Simulation summary

compound & space group & case & functional & remark & result & measured \\
\hline
IrPtAg3Al5 & P4mm & on the lattice of IrPtNi3Al5 & HSE06 & - & N(E) within ~0.2 eV of E$_F$ 0.211 states/eV per atom & - \\
Ti$_2$Sn & P6$_3$/mmc & under uniaxial strain of -3% in the [11$\bar{2}$0] direction & rMS-RPBEl & - & N(E) within ~0.2 eV of E$_F$ 0.567 states/eV per atom & - \\
RuCoCuAl & P4mm & sheared by +6.75% between the [001] and [110] axes & LDA (VWN) & - & N(E) within ~0.2 eV of E$_F$ 1.317 states/eV per atom; ⟨v$_F$⟩ 2.374 10⁵ m/s; spin polarization P close to the Fermi level -30.87 %; maximum spin magnetic moment on a single atom 0.865 μB & - \\
InP & Pm$\bar{3}$m & - & SCAN & - & N(E) within ~0.2 eV of E$_F$ 0.551 states/eV per atom; ⟨v$_F$⟩ 9.639 10⁵ m/s & - \\
Fe3Ni & Cmmm & - & HSE06 & - & N(E) within ~0.2 eV of E$_F$ 0.450 states/eV per atom; spin polarization P close to the Fermi level -56.44 %; maximum spin magnetic moment on a single atom 3.009 μB & - \\
Hf$_2$FeCd & P4/mmm & - & LDA & - & N(E) within ~0.2 eV of E$_F$ 0.988 states/eV per atom; ⟨v$_F$⟩ 2.894 10⁵ m/s & - \\
Ca4Ag3Ge & R-3m & at 4.5 GPa & WC & - & N(E) within ~0.2 eV of E$_F$ 0.412 states/eV per atom & - \\
Pt$_4$S & P$\bar{4}$2$_1$c & pressurized to 5 GPa & PBEsol & - & N(E) within ~0.2 eV of E$_F$ 0.492 states/eV per atom & - \\
Ni5In3 & Cmmm & +1.6% biaxial strain in the (010) plane & AM05 & - & N(E) within ~0.2 eV of E$_F$ 0.597 states/eV per atom & - \\
Pt4HgCu5 & P4/mmm & - & vdW-DF-C09 & - & N(E) within ~0.2 eV of E$_F$ 0.650 states/eV per atom & - \\
PdNiSn & P4/nmm & - & r2SCAN & - & N(E) within ~0.2 eV of E$_F$ 0.249 states/eV per atom & - \\
SrRuO$_3$ & P6$_3$mc & pressurized to 20 GPa & r2SCAN & - & N(E) within ~0.2 eV of E$_F$ 0.666 states/eV per atom & - \\
YScZn6 & P4/mmm & - & LDA & - & N(E) within ~0.2 eV of E$_F$ 0.777 states/eV per atom & - \\
SrRu$_2$Ga$_5$ & Immm & sheared by +4.5% between the [010] and [100] axes & r2SCAN & - & N(E) within ~0.2 eV of E$_F$ 0.506 states/eV per atom; E$_{strained}$ − E$_{unstrained}$ 5.088 meV/atom; shear stress component 1.948 GPa & - \\
CaPdGa$_2$Ge & I4mm & - & r2SCAN+rVV10+SOC & - & N(E) within ~0.2 eV of E$_F$ 0.284 states/eV per atom & - \\
CaAuAg$_3$ & I4mm & - & r2SCAN & - & N(E) within ~0.2 eV of E$_F$ 0.376 states/eV per atom & - \\
CuAl6 & C2/m & at 15 GPa & SCAN+rVV10 & - & N(E) within ~0.2 eV of E$_F$ 0.291 states/eV per atom & - \\
Nb$_2$Ir$_3$Zn & P4/mmm & - & PBEsol & - & N(E) within ~0.2 eV of E$_F$ 0.724 states/eV per atom & - \\
TiVN$_2$ & C2/m & under uniaxial strain of +1.5% in the [001] direction & WC & - & N(E) within ~0.2 eV of E$_F$ 0.371 states/eV per atom; E$_{strained}$ − E$_{unstrained}$ 2.547 meV/atom; uniaxial tensile stress (negative in compression) 6.075 GPa & - \\
Al$_2$RuCu$_2$ & I4/mmm & same cell size and shape as Al$_2$CoCu$_2$ & MS-PBEl & - & N(E) within ~0.2 eV of E$_F$ 0.278 states/eV per atom & - \\
GdCuAl4Ge2 & R-3m & - & r2SCAN & - & N(E) within ~0.2 eV of E$_F$ 0.159 states/eV per atom; spin polarization P close to the Fermi level 6.31 %; maximum spin magnetic moment on a single atom 7.108 μB & - \\
PtCuAsO & P4/nmm & - & PBEsol & doubtful & N(E) within ~0.2 eV of E$_F$ 0.475 states/eV per atom & - \\
NiCo$_2$Si$_2$ & Pmma & - & PBEsol & - & N(E) within ~0.2 eV of E$_F$ 0.616 states/eV per atom & - \\
CoPtSi & P6$_3$/mmc & - & PBEsol & - & N(E) within ~0.2 eV of E$_F$ 0.584 states/eV per atom & - \\
FeV$_2$S$_6$ & C2/m & +2% uniaxial deformation along [010], cell otherwise fixed & optPBE-vdW & - & N(E) within ~0.2 eV of E$_F$ 0.406 states/eV per atom & - \\
Zr6PdBi2 & P-62m & - & WC & - & N(E) within ~0.2 eV of E$_F$ 0.733 states/eV per atom & - \\
Pt$_2$In & P6$_3$/mmc & (0001) biaxial strain, ε = +1% & TPSS & - & N(E) within ~0.2 eV of E$_F$ 0.331 states/eV per atom & - \\
MoRuCo & P6$_3$/mmc & under uniaxial strain of +2.25% in the [1$\bar{1}$00] direction & LDA & - & N(E) within ~0.2 eV of E$_F$ 0.701 states/eV per atom & - \\
Mg$_3$Pd$_4$Cd$_2$ & P$\bar{3}$m1 & - & HSEsol & - & N(E) within ~0.2 eV of E$_F$ 0.280 states/eV per atom & - \\
ScNiAl$_2$ & Cmcm & under uniaxial strain of +2.4% in the [100] direction & PBEsol & - & N(E) within ~0.2 eV of E$_F$ 0.469 states/eV per atom; E$_{strained}$ − E$_{unstrained}$ 3.826 meV/atom; uniaxial tensile stress (negative in compression) 3.311 GPa & - \\
Sn$_5$Pb$_3$Si$_2$ & Imm2 & - & r2SCAN & - & N(E) within ~0.2 eV of E$_F$ 0.120 states/eV per atom & - \\
Fe3Pt & P4/mmm & - & WC & - & N(E) within ~0.2 eV of E$_F$ 0.961 states/eV per atom; spin polarization P close to the Fermi level -58.15 %; maximum spin magnetic moment on a single atom 2.795 μB & Fe3Pt (ordered fcc, Pm-3m): ordered moment = 2.7 μB (for Fe) \\